Calculated properties

4H-SiC, Mo_{Si}, 4H structure, k site of the Si sublattice, charge state 0, 2S = 2, directional average by r2SCAN + T-matrix and Boltzmann transport (remark: this method missed its lab check; leaves out scattering by the defect's spin or reorientation; rough, as it's largely extrapolated to long waves) => phononic thermal conductivity at 300 K with 1 × 10²¹ defects per cubic centimetre 62.6 W m⁻¹ K⁻¹